harmonic transition-state theory on RPBE//rev-vdW-DF2 gives decomposition of adsorbed Al(CH3)3 to adsorbed Al(CH3)2 and adsorbed CH3 on Mo(110) with 7.1 preadsorbed F atoms per nm² (surface cell area 1.12 nm²) (remark: the layer rearranges into a higher form than its reference, and a lower one may exist; no saddle, as the path falls straight to the products; may be too fast, as any rise to the separated fragments isn't counted; the reactant is unbound in this method, so this means little) a decadic logarithm of the forward rate coefficient in s⁻¹ at 200 °C of 12.5, a decadic logarithm of the forward rate coefficient in s⁻¹ at 300 °C of 12.7 and a decadic logarithm of the forward rate coefficient in s⁻¹ at 400 °C of 12.8.
harmonic transition-state theory on optB88-vdW//rev-vdW-DF2 gives CCHCHO(a) → CCHCO(a) + H(a) on the Ru(0001) facet (remark: the same calculation in rev-vdW-DF2 missed its lab check on barriers) a decadic logarithm of the forward rate coefficient in s⁻¹ at 200 °C of 9.0, a decadic logarithm of the forward rate coefficient in s⁻¹ at 300 °C of 9.6, a decadic logarithm of the forward rate coefficient in s⁻¹ at 400 °C of 10.1 and a log10 of the reverse rate constant in s⁻¹ at 300 °C, per site at unit coverages of 8.3.
harmonic transition-state theory on optB88-vdW//rev-vdW-DF2 gives CH3C(O)CHC(CH2)O(a) → CH2C(O)CHC(CH2)O(a) + H(a) on the Rh(211) facet (remark: the same calculation in rev-vdW-DF2 missed its lab check on barriers) a decadic logarithm of the forward rate coefficient in s⁻¹ at 200 °C of 7.7, a decadic logarithm of the forward rate coefficient in s⁻¹ at 300 °C of 8.5, a decadic logarithm of the forward rate coefficient in s⁻¹ at 400 °C of 9.2 and a log10 of the reverse rate constant in s⁻¹ at 300 °C, per site at unit coverages of 6.3.